1. a-Si–Na–O (26.7 at.% Si, 13.2 at.% Na and 60.1 at.% O): r²SCAN with HSE06's shift (remark: a learned potential made the glass) calculated Tauc gap 5.92 eV, refractive index at 633 nm 1.494
2. a-GaSbTe (atomic ratio Ga:Sb:Te = 11:25:64): r²SCAN with HSE06's shift (remark: a learned potential made the glass; this method failed a lab check: Tauc gap, between like materials) calculated Tauc gap 0.740 eV
3. a-Hf–Zr–Si–O–N (20.9 at.% Hf, 7.9 at.% Zr, 5.5 at.% Si, 59.8 at.% O and 5.9 at.% N): r²SCAN with HSE06's shift (remark: a learned potential made the glass) calculated Tauc gap 4.47 eV, refractive index at 633 nm 2.101
4. a-GeTeSe (atomic ratio Ge:Te:Se = 30:45:25): r²SCAN with HSE06's shift (remark: a learned potential made the glass; this method failed a lab check: Tauc gap, between like materials) calculated Tauc gap 0.741 eV